DFT results

| crystal | symmetry | case | method | remark | result |
|---|---|---|---|---|---|
| intermetallic MnCo₄Cd₂In | Pmmm | at the lattice parameters of MnCo₄Al₂In | r2SCAN | - | theoretical band-gap energy 0.00 eV |
| MgCu4P2 | P42/mnm | - | HSE03 | - | theoretical band-gap energy 0.00 eV |
| intermetallic PtAg₅ | P2/m | - | MACE-MPA-0 (machine-learned potential) | - | mean atomic volume 17.5 Å3/atom |
| lithium sodium mercury fluoride (LiNaHgF₆) | P312 | - | SOGGA | - | mean atomic volume 12.8 Å3/atom |
| intermetallic Ti₃Mn₂Fe | P4/mmm | (001) biaxial strain, ε∥ = +3%, ε⊥ = 0 | PET-OMat-S (machine-learned potential) | - | lowest optical-branch frequency at the BZ center (negative for an imaginary mode) 99.61 cm-1 |
| ordered SnPbS₁.₅Se₀.₅ | Pmmm | - | HISS+SOC | doubtful: the cell and its end members may not have kept one structure | Pb₄S₃Se–Sn₄S₃Se mixing energy (Pmmm endmembers as reference) 7.975 meV/atom |
| intermetallic LaYAgCu | P4mm | - | PBEsol | - | stiffness matrix element C13 57.27 GPa; stiffness matrix element C33 94.36 GPa; stiffness matrix element C44 26.43 GPa; intraband plasma frequency ωp (isotropic average) 4.567 eV; ab-plane unscreened plasma frequency 4.951 eV; Drude plasma energy ħω_p along the c axis 3.679 eV |
| MgNbRh2 | P4/mmm | - | PBEsol | without LO-TO splitting | maximum zone-center phonon frequency (no LO-TO splitting) 305 cm-1 |